Simulation summary

At the r²SCAN+rVV10 level, Na4P2Se6 (C2/m) shows a volume of 25.4 Å³ per atom.
At the DFT (r2SCAN) level, YIrCu4 (F-43m) shows a volume of 14.1 Å³ per atom.
According to DFT (r2SCAN), Y2SnC (R-3m) has a volume of 22.5 Å³ per atom.
At the DFT (r2SCAN) level, FeCo3 (P2/m) shows a volume of 11.2 Å³ per atom.
According to DFT (r2SCAN), UMo6S8 (R-3) has a volume of 18.3 Å³ per atom.
According to r²SCAN+rVV10, RbAuGeS3 (C2/m) has a volume of 27.4 Å³ per atom.
At the DFT (r2SCAN) level, Ti3Co2Sn3 (P-62m) shows a volume of 16.9 Å³ per atom.
At the DFT (r2SCAN) level, TiCuGeSi (P4/nmm) shows a volume of 14.3 Å³ per atom.
According to r²SCAN+U, TlSn2VF8 (P-1) has a volume of 16.4 Å³ per atom.
At the DFT (r2SCAN) level, CaMg4Pd15 (P4/mmm) shows a volume of 15.6 Å³ per atom.
At the DFT (r2SCAN) level, InZr5S8 (Cm) shows a volume of 22.3 Å³ per atom.
At the DFT (r2SCAN) level, Al2GeO (I-42d) shows a volume of 15.7 Å³ per atom.